{"formula": "beta-Ga2O3", "sg": "C2/m", "case": "F on O's site next to S on O's site, charge +1, on the O site with 3 Ga at 1.84 to 1.94 Å, atom: Ga with 3 O at 1.81 to 1.83 Å and 1 F at 1.95 Å, 1.9 Å from the defect", "xc": "r2SCAN ΔSCF", "remark": "such values missed their lab check, which had only other elements", "Ga 2p BE shift referenced to the same crystallographic site in the pristine host [eV]": 0.95, "Ga 2p core-level binding energy shift relative to the average over Ga sites in the perfect crystal [eV]": 0.99, "initial-state term of ΔEB(Ga 2p) (defective minus perfect crystal, same site) [eV]": 0.93, "final-state relaxation contribution to the Ga 2p BE shift from the perfect-lattice value at the same site [eV]": 0.02}
{"formula": "low quartz (silicon(IV) oxide)", "case": "copper-nitrogen pair (Cu_{i}–N_{O}), charge +2, spin 1, about C1 symmetry, nucleus: O with 2 Si at 1.68 Å and 1 Cu at 1.91 Å, 3.75 Å from the atom with the most spin", "xc": "PBEsol on HSE06 geometries", "¹⁷O hyperfine coupling (Axx + Ayy + Azz)/3 [MHz]": -5.46, "electron–nuclear dipolar coupling constant T for ¹⁷O (A∥ = A_iso + 2T) [MHz]": -3.78, "¹⁷O quadrupolar coupling constant CQ [MHz]": 5.01, "Voronoi atomic spin population ρ [electrons]": 0.040}
{"formula": "GeO2 in the amorphous state", "case": "reaction Ge-O + H2 → Ge-H + H-O of one molecule with one Ge-O bond, lowest found in a search over such bonds", "xc": "r2SCAN+rVV10", "remark": "barely checked against measurements; a learned potential made the glass; probably about 0.2 eV too low, to judge by coupled cluster on molecules; reducing the cations instead may be far more favourable", "transition state energy ETS (referenced to the free gas and pristine glass) [eV]": 1.32}
{"formula": "gaseous SiCl2(NH2)2", "case": "name: diaminodichlorosilane", "xc": "ωB97M-V//ωB97X-D3(BJ)", "remark": "not checked against measurements; the ion is at best metastable", "AEA [eV]": -0.21, "vertical photodetachment energy of the anion [eV]": 2.05}
{"formula": "gaseous Si(OMe)3(OtBu)", "case": "name: (tert-butoxy)trimethoxysilane", "xc": "ωB97M-V without VV10//ωB97X-D3(BJ)", "permanent dipole moment (PDM) [D]": 0.45}
{"formula": "SiH3SiH2 on (CH3)3CN-precovered Mo(110) (2.9 (CH3)3CN/nm²)", "case": "1.75 nm² cell", "xc": "r2SCAN+rVV10//rev-vdW-DF2", "remark": "the same calculation in rev-vdW-DF2 missed its lab check on clean surfaces; an adsorbed state may be short-lived; the clean surface's cell may differ in width", "E_ads − E_ads(clean surface), positive if weaker [eV]": 0.08}
{"formula": "zincite (zinc monoxide)", "case": "interstitial nitrogen (N_{i})", "xc": "r2SCAN with HSE06 band edges", "remark": "a lower state may be missing", "max. stable charge state q [e]": 1, "lowest charge state that is stable [e]": 0.00}
{"formula": "fluorine-covered silicon (001) 2×1 surface", "case": "reaction H2(g) + F* → H* + HF(g) (exchange with a surface group; the two bonds swap partners) at a surface Si atom, 2.36 nm² cell", "xc": "RPBE//r2SCAN+rVV10", "remark": "not checked against measurements", "Ea from the adsorbed state [eV]": 2.06, "ΔETS with reactants at infinite separation as reference [eV]": 2.12, "barrier for the back reaction of the adsorbed products [eV]": 1.37, "overall activation energy, largest rise from any state to a later one, with desorption included [eV]": 2.12}